Tutton salt K$_{2}$Zn(SeO$_{4}$)$_{2}$·6H$_{2}$O was studied in r2SCAN meta-GGA, where its m$_{e}$* at 6° from a equals 0.59 m_0, its conduction-band effective mass at 6° from the normal to the (001) plane equals 0.61 m_0 and its electron effective mass along the b axis equals 0.62 m_0.

La2 Mg1 Nb1 O6 (P2$_{1}$/c, No. 14) was studied in r2SCAN meta-GGA, where its effective electron mass at 16° to the c direction equals 17 m_0 and its electron effective mass perpendicular to that direction equals 3.7 m_0.

Within r2SCAN+U, Mo5 O8 Sn1 (P2$_{1}$/c, No. 14) is found to have an effective electron mass at 7° to the c direction of 3.2 m_0, an electron effective mass along the b axis of 11 m_0 and a m$_{e}$* (7° from a*) of 16 m_0.

HgAsS2 (C2) was studied in r2SCAN+rVV10, where its effective electron mass at 16° to the c direction equals 0.30 m_0, its electron effective mass along the b axis equals 0.97 m_0 and its m$_{e}$* (16° from a*) equals 1.4 m_0.

Ra3Mn2O8 (R-3m) was studied in r2SCAN+U, where its effective mass of conduction electrons within the a–b plane equals 2.5 m_0 and its effective mass of electrons along the crystallographic c axis equals 6.8 m_0.

Br8 In1 Na2 U1 (P2/m, No. 10) was studied in r2SCAN+U, where its electron effective mass along the b axis equals 0.48 m_0, its electron mass 2° off the [101] direction equals 0.57 m_0 and its effective mass of electrons in the [10$\bar{1}$] direction equals 1.6 m_0.

C$_{12}$H$_{11}$N$_{5}$O$_{6}$S (P$\bar{1}$, No. 2) was studied in r2SCAN+rVV10, where its m$_{e}$* at 14° from b equals 3.3 m_0 and its m$_{e}$* (16° from a*) equals 9.7 m_0.

KNaSrCl4 (Imma) was studied in r2SCAN+rVV10, where its electron effective mass along the b axis equals 0.45 m_0, its m$_{e}$* along a equals 0.48 m_0 and its effective mass of electrons along the crystallographic c axis equals 0.58 m_0.

Within r2SCAN meta-GGA, BaC$_{2}$ (barium carbide) (C2/c, No. 15) is found to have a conduction-band effective mass at 32° from the normal to the (001) plane of 0.39 m_0, an electron effective mass along the b axis of 0.43 m_0 and a m$_{e}$* at 32° from a of 1.6 m_0.

Cu3 S1 Ta1 Te3 (R3m, No. 160) was studied in r2SCAN+rVV10, where its effective mass of conduction electrons within the a–b plane equals 0.98 m_0 and its effective mass of electrons along the crystallographic c axis equals 1.2 m_0.

LiBaMnO3 (Cmcm) was studied in r2SCAN+U, where its effective mass of electrons along the crystallographic c axis equals 0.89 m_0 and its m$_{e}$* along a equals 1.7 m_0.

Cr1 Hg1 O6 Te1 (C2/c, No. 15) was studied in r2SCAN meta-GGA, where its electron effective mass along the b axis equals 7.4 m_0, its m$_{e}$* (15° from a*) equals 14 m_0 and its effective electron mass at 15° to the c direction equals 48 m_0.